DFT results

Task: estimate the PBEsol result for Ga$_{2}$N$_{7}$Sc$_{5}$ (C2/m, monoclinic).
Answer: density 5.113 g/cm^3, mean nearest-neighbor separation 2.181 Å, cell length a 13.69 Å, lattice parameter b 3.125 Å, unit-cell edge length c 7.585 Å and lattice angle β of the conventional cell 112.3 deg

Task: estimate the r2SCAN result for MoSi$_{4}$Ti$_{2}$W (Pmm2, orthorhombic) (+3% biaxial strain in the (001) plane).
Answer: mean density of states in a window of roughly ±0.2 eV centred on E$_{F}$ 0.380 states/eV per atom